Computed values

Calculations on tetragonal Ga₂SbTe₄ (P4/nnc) with r2SCAN+rVV10 yield an elastic constant (C11) of 44.7 GPa, an elastic constant (C12) of 5.5 GPa, an elastic constant (C13) of 10.0 GPa, an elastic constant (C33) of 67.0 GPa, an elastic constant (C44) of 15.9 GPa and an elastic constant (C66) of 15.1 GPa.